Calculated properties

When gaseous WBr3 (name: tungsten tribromide) is calculated with binary-encounter-Bethe (BEB) theory on Hartree-Fock orbitals with an ωB97M-V threshold (remark: not checked against measurements; Hartree-Fock's electronic state may differ from DFT's), the peak total electron-impact ionization cross section is 16.2 Å² and the electron energy at the peak of the ionization cross section is 64 eV.
We ran binary-encounter-Bethe (BEB) theory on Hartree-Fock orbitals with an ωB97M-V threshold on gaseous NEtMe2 (name: ethyldimethylamine) and found that its peak total electron-impact ionization cross section is 13.3 Å².
When gaseous AlMe2(CH2Ph) (name: (benzyl)dimethylaluminium) is calculated with binary-encounter-Bethe (BEB) theory on Hartree-Fock orbitals with an ωB97M-V threshold (remark: not checked against measurements), the peak total electron-impact ionization cross section is 24.1 Å² and the electron energy at the peak of the ionization cross section is 71 eV.
When gaseous ZnMe(nBu) (name: butyl(methyl)zinc) is calculated with binary-encounter-Bethe (BEB) theory on Hartree-Fock orbitals with an ωB97M-V threshold (remark: not checked against measurements), the peak total electron-impact ionization cross section is 16.7 Å² and the electron energy at the peak of the ionization cross section is 76 eV.
When gaseous Si(allyl)Me3 (name: (allyl)trimethylsilane) is calculated with binary-encounter-Bethe (BEB) theory on Hartree-Fock orbitals with an ωB97M-V threshold (remark: not checked against measurements), the peak total electron-impact ionization cross section is 19.3 Å² and the electron energy at the peak of the ionization cross section is 72 eV.
We ran binary-encounter-Bethe (BEB) theory on Hartree-Fock orbitals with an ωB97M-V threshold on gaseous Zr(NMe2)2 (name: bis(dimethylamido)zirconium) (remark: not checked against measurements; its ionization threshold is unsure; Hartree-Fock's electronic state may differ from DFT's; a ground state's spin is unsure; spin-contaminated) and found that its peak total electron-impact ionization cross section is 21.1 Å² and its electron energy at the peak of the ionization cross section is 70 eV.
When gaseous Ir(Me-amd)2 (name: bis(N,N'-dimethylacetamidinato)iridium) is calculated with binary-encounter-Bethe (BEB) theory on Hartree-Fock orbitals with an ωB97M-V threshold (remark: not checked against measurements; Hartree-Fock's electronic state may differ from DFT's), the peak total electron-impact ionization cross section is 36.1 Å² and the electron energy at the peak of the ionization cross section is 75 eV.
We ran binary-encounter-Bethe (BEB) theory on Hartree-Fock orbitals with an ωB97M-V threshold on gaseous VOF (name: fluorooxovanadium) (remark: not checked against measurements; Hartree-Fock's electronic state may differ from DFT's) and found that its peak total electron-impact ionization cross section is 6.01 Å² and its electron energy at the peak of the ionization cross section is 101 eV.
We ran binary-encounter-Bethe (BEB) theory on Hartree-Fock orbitals with an ωB97M-V threshold on gaseous GeCl3 (name: trichlorogermyl radical) and found that its peak total electron-impact ionization cross section is 11.9 Å².
When gaseous Ni(CO)3(py) (name: tricarbonyl(pyridine)nickel) is calculated with binary-encounter-Bethe (BEB) theory on Hartree-Fock orbitals with an ωB97M-V threshold (remark: not checked against measurements; its ionization threshold is unsure; Hartree-Fock's electronic state may differ from DFT's), the peak total electron-impact ionization cross section is 22.4 Å² and the electron energy at the peak of the ionization cross section is 96 eV.
When gaseous BiMe (name: methylbismuth) is calculated with binary-encounter-Bethe (BEB) theory on Hartree-Fock orbitals with an ωB97M-V threshold (remark: not checked against measurements), the peak total electron-impact ionization cross section is 8.90 Å² and the electron energy at the peak of the ionization cross section is 52 eV.
When gaseous GaF2I (name: difluoroiodogallium) is calculated with binary-encounter-Bethe (BEB) theory on Hartree-Fock orbitals with an ωB97M-V threshold (remark: not checked against measurements), the peak total electron-impact ionization cross section is 8.62 Å² and the electron energy at the peak of the ionization cross section is 82 eV.
When gaseous GeCp(OH) (name: (cyclopentadienyl)(hydroxo)germanium) is calculated with binary-encounter-Bethe (BEB) theory on Hartree-Fock orbitals with an ωB97M-V threshold (remark: not checked against measurements), the peak total electron-impact ionization cross section is 16.0 Å² and the electron energy at the peak of the ionization cross section is 72 eV.
We ran binary-encounter-Bethe (BEB) theory on Hartree-Fock orbitals with an ωB97M-V threshold on gaseous TaF5(C2H4) (name: (ethylene)pentafluorotantalum) (remark: not checked against measurements; Hartree-Fock's electronic state may differ from DFT's) and found that its peak total electron-impact ionization cross section is 12.0 Å² and its electron energy at the peak of the ionization cross section is 110 eV.
When gaseous GaCl3(OMe2) (name: trichloro(dimethyl ether)gallium) is calculated with binary-encounter-Bethe (BEB) theory on Hartree-Fock orbitals with an ωB97M-V threshold (remark: not checked against measurements), the peak total electron-impact ionization cross section is 18.2 Å² and the electron energy at the peak of the ionization cross section is 77 eV.
We ran binary-encounter-Bethe (BEB) theory on Hartree-Fock orbitals with an ωB97M-V threshold on gaseous SiBrI (name: bromoiodosilylene) (remark: not checked against measurements) and found that its peak total electron-impact ionization cross section is 12.7 Å² and its electron energy at the peak of the ionization cross section is 56 eV.